First-principles data

Task: estimate the r2SCAN result for orthorhombic WYC<sub>2</sub> in Pnma.
Answer: D<sub>calc</sub> 9.46 g cm⁻³, formation energy with respect to competing phases 6 meV per atom, cohesive energy 7.21 eV per atom and DOS at E<sub>F</sub> 0.28 per eV per atom